First-principles data

## BiSbSeTe$_2$ (C2/m), nanosheet, 2 layers
HSE06@PBE results
calculated smallest direct gap: 0.748 eV

## CNNbTi (P4/mmm), Ta$_\text{Nb}$, 1 in 8
PBE results
density of states within about 0.4 eV of the Fermi level: 0.380 states/eV per atom